Calculated properties

- threefold-coordinated Si atom (O_3≡Si•) near the interface of SiO2 on Si(001) (model 4), 3.3 Å into the amorphous SiO2 from interface 1, total charge +1, reaction: Si-H + H on an anion → bare Si + H2: hybrid DFT (HSE06) (remark: one path at one site in one model; this method missed its lab check) energy of the initial state relative to the neutral dangling bond alone, H2 in the gas and a hole at the valence edge of Si -1.44 eV, energy of the transition state relative to the neutral dangling bond alone, H2 in the gas and a hole at the valence edge of Si -0.39 eV, energy of the final state relative to the neutral dangling bond alone, H2 in the gas and a hole at the valence edge of Si -0.62 eV